DFT results

Q: What does optB88-vdW give for PbSnMnZr₆ (space group P6̄) (remark: doubtful: it includes the strain energy of another functional's geometry)?
A: The energy of mixing from Zr6MnSn2 and Zr6MnPb2 in the P-62m structure is -0.245 meV/atom.